DFT results

NiCr(BO3)2 (R-3, No. 148), element: Li
functional: the filling of voids (a learned potential's choice of filling)
lithium atoms accommodated per host formula unit: 1

Ni2CoSn (Cmcm, No. 63)
functional: DFT-PBEsol
maximum local magnetic moment: 0.94 μB
saturation magnetisation μ_0M_s: 0.00 T
magnitude of the spin polarization at the Fermi level: 0.0 %
energy gain of the FM state over the most stable alternative spin configuration: -7 meV per magnetic atom

ThMnNiGe2 (I-4m2, No. 119)
functional: DFT-r2SCAN
energy gain of the FM state over the most stable alternative spin configuration: 91 meV per magnetic atom

Gd2NiAu (Fm-3m, No. 225)
functional: DFT-PBE
net magnetization: 0.00 μB per atom

Co2VO4 (I41/amd)
functional: r2SCAN+rVV10
calculated density: 5.48 g/cc
decomposition energy (negative if stable): 58 meV per atom
E_coh: 5.56 eV atom⁻¹

FrLu2BiSe6 (Cm, No. 8)
functional: HSE06+D3
net magnetization: 0.00 μB per atom

post-aragonite BaCO3
functional: DFT-PBE
calculated density: 4.73 g/cc
decomposition energy (negative if stable): 78 meV per atom
E_coh: 6.03 eV atom⁻¹
experiment: BaCO3 (witherite, Pnma): density = 4.308 g/cm³ (299 K, X-ray cell volume)

RbY2Cl7 (Cmmm, No. 65)
functional: DFT-r2SCAN
elastic shear modulus: 14 GPa
modulus of elasticity in tension: 37 GPa

CsPaSe3 (P63/mmc)
functional: DFT-HSE06
computed Eg: 1.47 eV

TiVN2 (I41/amd)
functional: DFT-r2SCAN
maximum local magnetic moment: 1.46 μB
saturation magnetisation μ_0M_s: 0.00 T
magnitude of the spin polarization at the Fermi level: 0.0 %
energy gain of the FM state over the most stable alternative spin configuration: -176 meV per magnetic atom

Zr3Ru (I-42m, No. 121)
functional: DFT-r2SCAN
cell volume per atom: 20.6 Å³/atom

Co2Mn3O8 (C2/m, No. 12)
functional: r2SCAN+U
E_form: -1.65 eV atom⁻¹